DFT results

amorphous InGaZnO4 with 6.9 OH per nm², reaction Hf(NMe2)4 → Hf(NMe2)3* + NMe2* (Hf(NMe2)4 = tetrakis(dimethylamido)hafnium), 1.16 nm² cell by rev-vdW-DF2//r²SCAN+rVV10 (remark: not checked against measurements; one patch of a glass that a learned potential made; the slab has a lower form) => reaction energy (from the separated reactants to the adsorbed products) -1.55 eV
the reaction Si2Cl6* → SiCl2SiCl3* + Cl* on Si-terminated C49-TiSi2(021) (axes a < c < b) by RPBE//rev-vdW-DF2 (remark: not checked against measurements) => reaction energy (each species adsorbed separately) -0.65 eV
reaction of adsorbed CoH with adsorbed H to give adsorbed Co and adsorbed H₂ on Al/Co-terminated CoAl(110) by r²SCAN+rVV10//rev-vdW-DF2 (remark: this method puts whole depositions too far uphill; the energy of spin polarization is rev-vdW-DF2's; the program warned about an electronic state; the slab's lower magnetic state isn't used) => reaction energy (each species adsorbed separately) 1.32 eV
Mo(NH)F* decomposition to Mo(NH)* + F* over Mo/N-terminated β-Mo₂N(001) by RPBE//rev-vdW-DF2 (remark: this method puts whole depositions too far uphill; the program warned about an electronic state) => reaction energy (each species adsorbed separately) 1.03 eV
H atom transfer from adsorbed AlH(CH₃)₂Cl to the Al-terminated θ-CuAl₂(001) surface, leaving Al(CH₃)₂Cl* by r²SCAN+rVV10//rev-vdW-DF2 (remark: this method puts whole depositions too far uphill; an adsorbate has partly split) => reaction energy (each species adsorbed separately) 0.22 eV
the reaction Ta(NH2)Cl* → Ta(NH)Cl* + H* on N-terminated ε-TaN(10-11) by r²SCAN+rVV10//rev-vdW-DF2 (remark: this method puts whole depositions too far uphill) => reaction energy (each species adsorbed separately) -1.07 eV
cyclo[CH(O)CHCHCHCH]* + * → cyclo[CCHCH(O)CHCH]* + H* over Ru(10-11) by RPBE//rev-vdW-DF2 (remark: not checked against measurements) => reaction energy (each species adsorbed separately) -0.05 eV
amorphous HfO2 with 6.7 OH per nm², reaction [I]* + Hf(NMe2)4 → NMe2* + [I]Hf(NMe2)3 (Hf(NMe2)4 = tetrakis(dimethylamido)hafnium) at a full inhibitor layer of iodoethane (bound by EtI → C2H5* + I*; 1.7 per nm²), less one molecule per cell,, 1.19 nm² cell by optB88-vdW//r²SCAN+rVV10 (remark: not checked against measurements; in the adsorbed product the ligand only bridges to the surface; one patch of a glass that a learned potential made; other bonds change too) => reaction energy (from the separated reactants to the adsorbed products) -1.99 eV
Ge(111) capped by a monolayer of Cl, one on each topmost Ge, etch step (*Ge)2GeCl2 + HCl(g) → (*Ge)GeCl3 + *GeH (HCl breaking the Ge-Ge back bond; once the site has reacted with 1 HCl), 1.25 nm² cell by HSE06-D3(BJ)//r²SCAN+rVV10 (remark: not checked against measurements; includes the strain of a crowded layer; other bonds change too; the product isn't quite the equation's) => reaction energy (from the separated reactants to the product) 0.06 eV
NH/TiN(111) (1 ML, adsorbed at the next-layer N sites), reaction N-H* + SiMe3(NMe2) → N-SiMe3* + HNMe2 (SiMe3(NMe2) = (dimethylamino)trimethylsilane), 0.93 nm² cell by r²SCAN+rVV10 (remark: not checked against measurements) => reaction energy (from the separated reactants to the adsorbed products) -0.83 eV, reaction energy (from the separated reactants to the separated products) -0.36 eV, desorption energy of the gaseous product 0.47 eV
loss of a C atom from CCN* to the Al-terminated Al₃Ti(110) surface, leaving CN* + C* by r²SCAN+rVV10//rev-vdW-DF2 (remark: not checked against measurements) => reaction energy (each species adsorbed separately) 1.41 eV
Cu₂O(100) with 5.6 bridging OH per 100 Å² (model for the native oxide on copper), reaction Ru(cymene)(chd) → C16H21Ru* + H* (by C-H scission; Ru(cymene)(chd) = (1,3-cyclohexadiene)(p-cymene)ruthenium), 1.43 nm² cell by optB88-vdW//r²SCAN+rVV10 (remark: not checked against measurements) => reaction energy (from the separated reactants to the adsorbed products) 0.10 eV
the reaction Ni(dmap)2* → Ni(CH3N(CH3)CH2C(CH3)O)(dmap)* + H* on Ni/Si-terminated NiSi(111), dmap: 1-dimethylamino-2-propoxide by rev-vdW-DF2 (remark: this method puts whole depositions too far uphill) => reaction energy (each species adsorbed separately) -1.79 eV
amorphous Si₃N₄ surface with 4.3 NH₂ nm⁻² and 4.3 NH nm⁻², reaction [C2H3O2]* + Ru(cymene)(chd) → [C2H3O2]Ru(cymene)* + chd (Ru(cymene)(chd) = (1,3-cyclohexadiene)(p-cymene)ruthenium) at a full inhibitor layer of acetic acid (bound by AcOH + NH2* → C2H3O2* + NH3; 4.3 per nm²), less one molecule per cell,, 1.16 nm² cell by rev-vdW-DF2//r²SCAN+rVV10 (remark: not checked against measurements; its edge-sharing tetrahedra may be unusually reactive; one patch of a glass that a learned potential made; the slab has a lower form) => reaction energy (from the separated reactants to the separated products) 1.45 eV
HCN(a) → CH(a) + N(a) on the Si-terminated (110) face of Mo₃Si by rev-vdW-DF2 (remark: not checked against measurements) => reaction energy (each species adsorbed separately) 0.10 eV
amorphous SiO₂ surface with a Si-CH₃ density of 4.1 nm⁻², reaction HfCl4 → HfCl3* + Cl*, 1.45 nm² cell by rev-vdW-DF2//r²SCAN+rVV10 (remark: not checked against measurements; may include the release of crowding strain; one patch of a glass that a learned potential made; the slab may have a lower form) => reaction energy (from the separated reactants to the adsorbed products) -1.31 eV
reaction dmbd* → CH3C(CH2)C(CH2)CH2* + H* on Ru/Si-terminated CsCl-type RuSi(110), dmbd: 2,3-dimethylbutadiene by RPBE//rev-vdW-DF2 (remark: not checked against measurements) => reaction energy (each species adsorbed separately) 0.74 eV
dissociation of adsorbed Al(CH₃)₃Cl into adsorbed Al(CH₃)₃ and Cl on Rh(211) by RPBE//rev-vdW-DF2 (remark: this method puts whole depositions too far uphill; a pose with a barely broken bond is lower) => reaction energy (each species adsorbed separately) -0.88 eV
Si₄₄N₆₂H₂₆ model of a-SiN:H with 20% hydrogen content, reaction Si-N + NH3 → Si-NH2 + H-N of one molecule with one Si-N bond, at one 1.75 Å bond picked as typical, with the attacked Si bonded to 4 N, and the leaving N to 3 Si at angles of 116° and 125° to the bond by r²SCAN+rVV10 (remark: this method missed its lab check on reaction energies; the glass is a bond-switching model; the attacked bond doesn't fully break) => reaction energy (from the free gas and the empty glass, negative if favourable) 1.93 eV
otherwise hydrogen-terminated Si(001) 2x1 surface with rebonded SB-type steps, reaction GeH2(g) → GeH2* (addition to dangling bonds; the Ge atom bridges the two sites) at the two atoms of the upper terrace's last dimer (bare Si and bare Si), 4.73 nm² cell by rev-vdW-DF2//r²SCAN+rVV10 (remark: not checked against measurements) => reaction energy (from the separated reactants to the product) -2.80 eV
surface reaction NH₂(ads) + O(ads) → NH(ads) + OH(ads) on Mo(111) by r²SCAN+rVV10//rev-vdW-DF2 (remark: not checked against measurements) => reaction energy (each species adsorbed separately) 0.36 eV
the reaction CH2CHC* → CHCHC* + H* on Ni-terminated δ-Ni2Si(100) (axes b < a < c) by rev-vdW-DF2 (remark: not checked against measurements) => reaction energy (each species adsorbed separately) 0.07 eV
SiH₂* → SiH* + H* on the Si-terminated tetragonal MoSi₂(112) surface by r²SCAN+rVV10//rev-vdW-DF2 (remark: not checked against measurements; the surface itself rearranges) => reaction energy (each species adsorbed separately) -0.29 eV
dissociation of adsorbed PO into O and P adatoms on Si-terminated IrSi(011) (lattice constants b < a < c) by rev-vdW-DF2 (remark: not checked against measurements) => reaction energy (each species adsorbed separately) 1.30 eV